zinc tantalate (Imm2) by AM05 => enthalpy of formation -2.5 eV/atom
Mg5VO6 (C2/m) by DFT (LDA) => enthalpy of formation -3.0 eV/atom
Sc2AlInO6 (P21/c) by SevenNet-0+D3(BJ) (machine-learned potential) => enthalpy of formation -3.0 eV/atom
Ag2SnSTe2 (P3m1) by DFT-HSE06 => enthalpy of formation -0.1 eV/atom
Al3As2Sb (I-4m2) by SCAN (remark: doubtful: it includes the strain energy of another functional's geometry) => enthalpy of formation -0.4 eV/atom
RbMgAuS2 (Cmme) by DFT-PBEsol => enthalpy of formation -1.0 eV/atom
HfRhCuSi2 (I-4m2) by DFT-PBEsol => enthalpy of formation -0.7 eV/atom
BeCdZn2S4 (R3m) by DFT-r2SCAN => enthalpy of formation -0.9 eV/atom
BaGaAlSe4 (P4/nbm) by DFT-PBEsol => enthalpy of formation -1.2 eV/atom
Pb5Mg2S5Se2 (R3m) by LAK (remark: doubtful: it includes the strain energy of another functional's geometry) => enthalpy of formation -0.9 eV/atom
Mg3IrNi2In3 (P-62m) by optPBE-vdW => enthalpy of formation -0.2 eV/atom
In2Ga3N3Sb2 (R3m) by DFT-PBEsol => enthalpy of formation -0.1 eV/atom
PbInN (P4/nmm) by DFT-HSE06 => enthalpy of formation 0.6 eV/atom
Ga4TeSeS2 (Cm) by r2SCAN+D3(BJ) => enthalpy of formation -0.7 eV/atom
Mo3Ni (Cmmm) by AM05 => enthalpy of formation 0.0 eV/atom
In3Ga2B2P7 (R3m) by PET-OMat-S (machine-learned potential) => enthalpy of formation 0.0 eV/atom